DFT results

Task: estimate the r2SCAN result for hafnium titanium carbide (Hf3TiC4) (space group No. 65).
Answer: crystallographic density D_x 10.98 g/cm^3, decomposition energy ΔE_d (compound minus competing phases) 39 meV per atom, atomisation energy per atom 7.80 eV/atom and total DOS at the Fermi energy 0.12 per eV per atom